formula & space group & case & theory & remark & result & experiment \\
\hline
zinc-blende CdSe & F-43m & - & LDA (VWN) & - & calculated bandgap 0.32 eV & band gap 1.7 eV (zincblende, 300 K) \\
tetragonal KLiTe & P4/nmm, #129 & -2% biaxial strain in the (001) plane & DFT (PBEsol) & without LO-TO splitting & top zone-centre optical mode 356 cm-1 & - \\